{"compound": "Ca6P3O", "space_group": "Cmc21", "method": "r2SCAN+rVV10", "net spin moment [Bohr magnetons per atom]": 0.08}
{"compound": "CsK4Hg3F12", "space_group": "Im-3", "method": "r²SCAN", "net spin moment [Bohr magnetons per atom]": 0.05}
{"compound": "K2Cu3ZnF12", "space_group": "R-3m", "method": "r²SCAN", "net spin moment [Bohr magnetons per atom]": 0.08}
{"compound": "K2ReI2Br4", "space_group": "C2/m", "method": "r2SCAN+rVV10", "net spin moment [Bohr magnetons per atom]": 0.00}
{"compound": "CeNiCl6", "space_group": "P-31m", "method": "r2SCAN+U+rVV10", "net spin moment [Bohr magnetons per atom]": 0.00}
{"compound": "Na2Fe(SO4)F3", "space_group": "P21/m", "method": "r2SCAN+U", "net spin moment [Bohr magnetons per atom]": 0.00}
{"compound": "YCoF6", "space_group": "C2", "method": "r2SCAN+U", "net spin moment [Bohr magnetons per atom]": 0.00}
{"compound": "Cu2Co3MnO8", "space_group": "P213", "method": "r2SCAN+U", "net spin moment [Bohr magnetons per atom]": 0.14}
{"compound": "FeTe2", "space_group": "C2/m", "method": "r²SCAN", "net spin moment [Bohr magnetons per atom]": 0.00}
{"compound": "RbLaPuBr6", "space_group": "P-31c", "method": "r2SCAN+U", "net spin moment [Bohr magnetons per atom]": 0.67}
{"compound": "CeMnGe", "space_group": "P4/nmm", "method": "r²SCAN", "net spin moment [Bohr magnetons per atom]": 0.00}
{"compound": "RbCeSe2", "space_group": "P63/mmc", "method": "r2SCAN+rVV10", "net spin moment [Bohr magnetons per atom]": 0.00}
{"compound": "TiNb14V", "space_group": "P4/mmm", "method": "r²SCAN", "net spin moment [Bohr magnetons per atom]": 0.00}
{"compound": "MgZr3Co4", "space_group": "R-3m", "method": "r²SCAN", "net spin moment [Bohr magnetons per atom]": 0.29}
{"compound": "CoGa2S4", "space_group": "I-42m", "method": "r²SCAN", "net spin moment [Bohr magnetons per atom]": 0.00}
{"compound": "Ni5Ir2Zn", "space_group": "Fmm2", "method": "r²SCAN", "net spin moment [Bohr magnetons per atom]": 0.47}